Simulation summary

Calculations on an O atom (bonded to 1 In, 1 Ga and 2 Zn; 2.79 Å from the defect) at an O vacancy holding one H (charge +1; as H on metal; the missing O was bonded to 1 In, 1 Ga and 1 Zn; nearest metals Ga at 1.8 Å, Zn at 1.9 Å, In at 2.2 Å, In at 3.5 Å and Ga at 3.5 Å) in amorphous indium gallium zinc oxide with an atomic ratio of In:Ga:Zn = 2:1:2 with r2SCAN (remark: not checked against measurements; a learned potential made the glass; without the cell's charged background, about 0.2 eV higher per unit of positive charge; with the core hole its sign may differ) yield an O 1s binding energy shift in the initial-state approximation, relative to the O mean in the pristine film of 0.16 eV and an initial-state ΔBE(O 1s) vs. the same atom without the defect of 0.11 eV.
With r2SCAN, we obtain for an O atom (bonded to 2 Ga and 1 Zn; 2.96 Å from the defect) at an O vacancy holding two H (charge +2; as one H on metal and a hydroxyl; the missing O was bonded to 1 In and 2 Ga; nearest metals Ga at 1.6 Å, Ga at 2.0 Å, In at 2.6 Å, Ga at 3.2 Å and Ga at 3.3 Å) in amorphous In-Ga-Zn oxide (In:Ga:Zn = 1:4:1) (remark: not checked against measurements; a learned potential made the glass; without the cell's charged background, about 0.2 eV higher per unit of positive charge; with the core hole its sign may differ) an O 1s binding energy shift in the initial-state approximation, relative to the O mean in the pristine film of 0.10 eV and an initial-state ΔBE(O 1s) vs. the same atom without the defect of -0.14 eV.
Calculations on an O atom (bonded to 3 Ga; 3.43 Å from the defect) at interstitial H (charge -1; as a hydroxyl; nearest metals Ga at 2.4 Å, In at 2.5 Å, In at 2.8 Å, Ga at 2.9 Å and Ga at 3.0 Å) in amorphous In-Ga oxide (In:Ga = 1:2) with r2SCAN (remark: not checked against measurements; a learned potential made the glass; it may ionize in a larger cell; metals trap two of the electrons, and in HSE06 such forms are almost never as stable as charge +1; without the cell's charged background, about 0.2 eV higher per unit of positive charge; with the core hole its sign may differ) yield an O 1s binding energy shift in the initial-state approximation, relative to the O mean in the pristine film of 0.23 eV and an initial-state ΔBE(O 1s) vs. the same atom without the defect of 0.01 eV.
With r2SCAN, we obtain for an O atom (of a hydroxyl; neighbours In at 2.24 Å (which has 6 O), In at 2.28 Å (5 O), In at 2.29 Å (6 O); H at 0.976 Å; 0.98 Å from the defect) at interstitial H (charge -1; as a hydroxyl; nearest metals In at 2.6 Å, In at 2.7 Å, Ga at 2.8 Å, In at 2.8 Å and In at 3.0 Å) in amorphous In-Ga oxide (In:Ga = 1:1) (remark: not checked against measurements; a learned potential made the glass; the structure isn't a minimum in HSE06; metals trap two of the electrons, and in HSE06 such forms are almost never as stable as charge +1; includes a lasting rearrangement of the glass; without the cell's charged background, about 0.2 eV higher per unit of positive charge; with the core hole its sign may differ) an O 1s binding energy shift in the initial-state approximation, relative to the O mean in the pristine film of 0.98 eV and an initial-state ΔBE(O 1s) vs. the same atom without the defect of 1.45 eV.
With r2SCAN, we obtain for an O atom (bonded to 3 In; 3.57 Å from the defect) at interstitial H (charge +1; as a hydroxyl; nearest metals In at 2.5 Å, In at 2.5 Å, In at 2.6 Å, In at 2.7 Å and In at 2.8 Å) in amorphous In2O3 (remark: not checked against measurements; a learned potential made the glass; without the cell's charged background, about 0.2 eV higher per unit of positive charge; with the core hole its sign may differ) an O 1s binding energy shift in the initial-state approximation, relative to the O mean in the pristine film of -0.43 eV and an initial-state ΔBE(O 1s) vs. the same atom without the defect of 0.15 eV.
Calculations on an O atom (bonded to 2 In and 1 Zn; 3.41 Å from the defect) at an O vacancy (charge +2; the missing O was bonded to 2 In and 1 Ga; nearest metals In at 2.2 Å, Ga at 2.3 Å, Zn at 2.8 Å and In at 3.3 Å) in low-density a-InGaZnO4 (ρ = 4.75 g/cm³) with r2SCAN (remark: not checked against measurements; a learned potential made the glass; includes a lasting rearrangement of the glass; without the cell's charged background, about 0.2 eV higher per unit of positive charge; with the core hole its sign may differ) yield an O 1s binding energy shift in the initial-state approximation, relative to the O mean in the pristine film of 0.06 eV and an initial-state ΔBE(O 1s) vs. the same atom without the defect of 0.43 eV.
Calculations on an O atom (bonded to 3 Ga; 2.83 Å from the defect) at an O vacancy (charge +2; the missing O was bonded to 1 In, 1 Ga and 2 Zn; nearest metals Zn at 1.7 Å, Zn at 2.1 Å, Ga at 2.3 Å, In at 2.7 Å and Zn at 3.1 Å) in amorphous In-Ga-Zn oxide (In:Ga:Zn = 1:1:4) with r2SCAN (remark: not checked against measurements; a learned potential made the glass; without the cell's charged background, about 0.2 eV higher per unit of positive charge; with the core hole its sign may differ) yield an O 1s binding energy shift in the initial-state approximation, relative to the O mean in the pristine film of 0.60 eV and an initial-state ΔBE(O 1s) vs. the same atom without the defect of 0.51 eV.
Calculations on an O atom (bonded to 3 In; 3.26 Å from the defect) at interstitial H (charge -1; as a hydroxyl; nearest metals Ga at 2.4 Å, In at 2.8 Å, In at 3.0 Å, In at 3.1 Å and In at 3.1 Å) in amorphous indium gallium zinc oxide with an atomic ratio of In:Ga:Zn = 10:1:1 with r2SCAN (remark: not checked against measurements; a learned potential made the glass; metals trap two of the electrons, and in HSE06 such forms are almost never as stable as charge +1; includes a lasting rearrangement of the glass; without the cell's charged background, about 0.2 eV higher per unit of positive charge; with the core hole its sign may differ) yield an O 1s binding energy shift in the initial-state approximation, relative to the O mean in the pristine film of -0.01 eV and an initial-state ΔBE(O 1s) vs. the same atom without the defect of -0.03 eV.
With r2SCAN, we obtain for an O atom (bonded to 1 In and 3 Zn; 2.51 Å from the defect) at an O vacancy holding one H (charge -1; as H on metal; the missing O was bonded to 1 In and 3 Zn; nearest metals In at 1.4 Å, Zn at 1.8 Å, Zn at 2.1 Å, Zn at 2.7 Å and Zn at 3.3 Å) in amorphous InZnO_x (In/Zn = 1/3) (remark: not checked against measurements; a learned potential made the glass; it may ionize in a larger cell; metals trap two of the electrons, and in HSE06 such forms are almost never as stable as charge +1; without the cell's charged background, about 0.2 eV higher per unit of positive charge; with the core hole its sign may differ) an O 1s binding energy shift in the initial-state approximation, relative to the O mean in the pristine film of -0.18 eV and an initial-state ΔBE(O 1s) vs. the same atom without the defect of -0.48 eV.
Calculations on an O atom (bonded to 2 In and 1 Ga; 3.83 Å from the defect) at an O vacancy holding one H (charge +1; as H on metal; the missing O was bonded to 1 In, 1 Ga and 1 Zn; nearest metals Zn at 1.8 Å, In at 2.2 Å, Ga at 2.7 Å, Zn at 3.3 Å and Zn at 3.7 Å) in amorphous In-Ga-Zn oxide (In:Ga:Zn = 1:3:2) with r2SCAN (remark: not checked against measurements; a learned potential made the glass; without the cell's charged background, about 0.2 eV higher per unit of positive charge; with the core hole its sign may differ) yield an O 1s binding energy shift in the initial-state approximation, relative to the O mean in the pristine film of -0.13 eV and an initial-state ΔBE(O 1s) vs. the same atom without the defect of 0.13 eV.
Calculations on an O atom (bonded to 2 In and 2 Ga; 3.49 Å from the defect) at an O vacancy (charge +2; the missing O was bonded to 3 In and 1 Ga; nearest metals Ga at 2.1 Å, In at 2.4 Å, In at 2.6 Å, Ga at 3.2 Å and In at 3.3 Å) in amorphous InGaO_x (In/Ga = 2/1) with r2SCAN (remark: not checked against measurements; a learned potential made the glass; without the cell's charged background, about 0.2 eV higher per unit of positive charge; with the core hole its sign may differ) yield an O 1s binding energy shift in the initial-state approximation, relative to the O mean in the pristine film of 0.36 eV and an initial-state ΔBE(O 1s) vs. the same atom without the defect of 0.15 eV.
With r2SCAN, we obtain for an O atom (bonded to 3 Ga; 3.30 Å from the defect) at interstitial H (charge -1; as H on metal; nearest metals Ga at 1.5 Å, Ga at 2.9 Å, Ga at 2.9 Å, Ga at 3.0 Å and Ga at 3.0 Å) in amorphous Ga2O3 (remark: not checked against measurements; a learned potential made the glass; usually not the lowest form at this charge; includes a lasting rearrangement of the glass; without the cell's charged background, about 0.2 eV higher per unit of positive charge; with the core hole its sign may differ) an O 1s binding energy shift in the initial-state approximation, relative to the O mean in the pristine film of 0.13 eV and an initial-state ΔBE(O 1s) vs. the same atom without the defect of 0.10 eV.